Simulation summary

hafnium oxide (HfO2) (space group Pca21, #29), complex formed by a substitutional tantalum impurity at the hafnium site and a substitutional lanthanum impurity at the hafnium site (TaHf–LaHf) by DFT-HSE06 (remark: some electrons of La_Hf–Ta_Hf(-5) may be the host's own; La_Hf–Ta_Hf(-5) may not be converged) => net spin moment (charge -5) 1 μB
hafnium zirconium oxide (HfZrO4) (space group Pc, #7), complex formed by a hafnium vacancy defect and a substitutional tantalum impurity at the hafnium site (VHf–TaHf), alloy in an ordered configuration by DFT-HSE06 (remark: the host may rearrange around Ta_Hf–v_Hf(0)) => net spin moment (charge 0) 1 μB
alpha-Al2O3 (space group R-3c, #167), complex formed by a substitutional zinc impurity at the aluminum site and a substitutional silicon impurity at the aluminum site (ZnAl–SiAl) by DFT-HSE06 (remark: some electrons of Si_Al–Zn_Al(-4) may be the host's own; Si_Al–Zn_Al(-4) may not be converged) => net spin moment (charge -4) 0 μB
cuprite (Cu2O), complex formed by a copper vacancy defect and a substitutional zinc impurity at the copper site (VCu–ZnCu) by DFT-HSE06 => net spin moment (charge 0) 0 μB